InGaZnO4 quenched into the amorphous state at 270 K ps⁻¹, O atom (bonded to 3 Ga and 1 Zn; to 3 Ga without the defect; 3.77 Å from the defect) at an O vacancy (charge +2; the missing O was bonded to 1 In, 2 Ga and 1 Zn; nearest metals Ga at 2.1 Å, In at 2.2 Å, Ga at 2.3 Å, Zn at 2.4 Å and Ga at 3.6 Å) | DFT (r2SCAN) (remark: such values missed their lab check; a learned potential made the glass) | quadrupole coupling C_Q of ¹⁷O -4.20 MHz | field-gradient asymmetry η 0.88
a-SiO2 with an OH site density of 4.1 sites/nm², reaction O-[C8H11O2Si]* + MoO2Cl2 → O-MoOCl2(O[C8H11O2Si])* at a full inhibitor layer of trimethoxy(phenyl)silane (bound by SiPh(OMe)3 + H* → SiC8H11O2* + CH4O; 2.1 per nm²), in-plane cell area 1.45 nm² | optB88-vdW//r2SCAN+rVV10 (remark: not checked against measurements; one patch of a glass that a learned potential made; the slab has a lower form) | transition-state energy (relative to the separated reactants) 0.63 eV | activation barrier (from the adsorbed state) 1.29 eV | reaction energy (from the separated reactants to the adsorbed products) -0.78 eV